Q: What does HSEsol give for Rb2LiAs7 [Cm]?
A: The formation energy is -0.35 eV per atom.

Task: estimate the r²SCAN+rVV10 result for ZnBe2Te3 [Imm2].
Answer: formation energy -0.48 eV per atom

Task: estimate the PBE result for Ru₂SrP₂ [I4/mmm].
Answer: formation energy -0.94 eV per atom

Task: estimate the r²SCAN+rVV10 result for GaCs₃Cl₆ [C222₁].
Answer: formation energy -1.96 eV per atom

Q: What does r2SCAN give for Tl₃Mg [Pm3̄m]?
A: The formation energy is 0.04 eV per atom.

Task: estimate the r2SCAN result for InRh₂Mg [Fm3̄m].
Answer: formation energy -0.60 eV per atom

Q: What does r2SCAN give for FeCoCsO₄ [P31c]?
A: The formation energy is -1.54 eV per atom.

Q: What does PBE give for Ta2VCo2Si3 [Cmcm]?
A: The formation energy is -0.59 eV per atom.

Q: What does PBE give for InAuTm [P6̄2m]?
A: The formation energy is -0.74 eV per atom.

Task: estimate the r²SCAN+rVV10 result for Be₂Os₂La₂Ca [I4/mmm].
Answer: formation energy -0.10 eV per atom

Q: What does r2SCAN give for PrMn2(AsO4)3 [C2/c]?
A: The formation energy is -1.87 eV per atom.

Q: What does r2SCAN give for CuKF₄ [Cmcm]?
A: The formation energy is -2.20 eV per atom.